{"compound": "Zr2S3Cl", "space_group": "R-3m", "method": "r2SCAN", "shear modulus [GPa]": 22, "E [GPa]": 56}